At the DFT-LDA level, Sn3CdO4 (C2/m) (on the lattice of Sn3GeO4) shows a hole effective mass (harmonic mean over directions) of 1.018 m₀.
At the r²SCAN level, corundum-type Mg4Ta2O9 (P-3c1) (+2.4% biaxial strain in the (11-20) plane, other dimensions held) (remark: doubtful) shows a hole effective mass (harmonic mean over directions) of 1.288 m₀.
At the r²SCAN level, K2Zn6O7 (No. 136) (-1.6% biaxial strain in the (001) plane) (remark: doubtful) shows a hole effective mass (harmonic mean over directions) of 1.440 m₀.
According to rev-vdW-DF2, ordered MoS0.5Se1.5 (No. 31) (-2.4% biaxial strain in the (001) plane, other dimensions held) has a hole effective mass (harmonic mean over directions) of 1.117 m₀, a strain energy of 17.87 meV per atom and a mean biaxial stress (tension positive) of -6.106 GPa.